DFT results

When missing O atom near the interface of amorphous SiO2 with amorphous InGaZnO4, atomistic model 2 (layer: amorphous InGaZnO4, distance from interface 1: 1.2 Å, bonded atoms: 1 In + 2 Zn) is calculated with HSE06 (remark: one site in one model; this method missed its lab check), the A_iso(67Zn) of the atom with the highest spin population, q = +1 is 386.2 MHz.